Computed values

HSE06 on r2SCAN geometries gives an O atom (bonded to 2 In and 2 Ga; 3.41 Å from the defect) at an O vacancy (charge +2; the missing O was bonded to 1 In, 1 Ga and 2 Zn; nearest metals Ga at 1.9 Å, In at 2.1 Å, Zn at 2.5 Å, Zn at 2.5 Å and In at 3.7 Å) in melt-quenched amorphous InGaZnO4 (quench rate 3 K/ps) (remark: such values missed their lab check; a learned potential made the glass) a ¹⁷O quadrupolar coupling constant C_Q of -2.41 MHz.